DFT results

| compound | method | remark | minimum energy thermochemically required for the reaction at 0 K [eV] |
|---|---|---|---|
| the gas-phase dissociative electron attachment e⁻ + BHMeCl → BMeCl⁻ + H | ωB97M-V//ωB97X-D3(BJ) | not checked against measurements | 3.80 |